First-principles data

Task: estimate the r2SCAN+rVV10 result for TeO2 (P-42_1m).
Answer: magnetic moment 0.00 μB per atom

Q: What does r2SCAN meta-GGA give for Sc4Fe2AlSi3 (P2_1/m)?
A: The magnetic moment is 0.00 μB per atom.

Q: What does r2SCAN meta-GGA give for Ca2Pd4Zn13 (R3m)?
A: The magnetic moment is 0.00 μB per atom.

Q: What does r2SCAN+D4 give for (C4H4N2)(Br2) (Immm)?
A: The magnetic moment is 0.00 μB per atom.

Q: What does r2SCANh give for LaCuOSe (P4/nmm)?
A: The magnetic moment is 0.00 μB per atom.

Task: estimate the r2SCAN+D3 result for orthorhombic I.
Answer: magnetic moment 0.00 μB per atom

Task: estimate the r2SCAN+rVV10 result for Rb3AuO2 (P42/mnm).
Answer: magnetic moment 0.00 μB per atom

Q: What does r2SCAN+rVV10 give for Cs2PbO2 (P-1)?
A: The magnetic moment is 0.00 μB per atom.

Q: What does r2SCAN meta-GGA give for WOs3Ir (P2_1/m)?
A: The magnetic moment is 0.00 μB per atom.

Q: What does DFT (PBE) give for SrAl2S4 (I-4)?
A: The magnetic moment is 0.00 μB per atom.

Task: estimate the r2SCAN+rVV10 result for cubic Na3SbSe4.
Answer: magnetic moment 0.00 μB per atom

Q: What does r2SCAN+U give for La2NiVO6 (P2_1/c)?
A: The magnetic moment is 0.30 μB per atom.

Task: estimate the r2SCANh result for RaTiO3 (Pm-3m).
Answer: magnetic moment 0.00 μB per atom

Task: estimate the r2SCAN meta-GGA result for K5Sc3Mo2S10 (C2/m).
Answer: magnetic moment 0.00 μB per atom

Q: What does r2SCAN+rVV10 give for TlCd2SbTe4 (R-3m)?
A: The magnetic moment is 0.00 μB per atom.

Q: What does r2SCAN meta-GGA give for KScPt2 (R-3m)?
A: The magnetic moment is 0.00 μB per atom.